* YCu4P2 [P42/mnm]: r2SCAN meta-GGA wavelength of the reflectance dip 600 nm, reflectance R(λ$_{dip}$) 39 %
* ScMo$_{3}$ [Immm, orthorhombic]: r2SCAN meta-GGA wavelength of the reflectance dip 400 nm, reflectance R(λ$_{dip}$) 55 %